crystal, symmetry, system, method, volume [Å³ per atom]
RaCd2P2, P-3m1, -, HSE06, 26.7
Zr2PdAs3, P-4m2, -, PBEsol, 18.3
ScIn2AlN4, R3m, +1% biaxial strain in the (0001) plane, PET-MAD-S 1.6+D3(BJ) (machine-learned potential), 11.2
BeZnSnPbAs4, I-4, -, r2SCAN, 24.3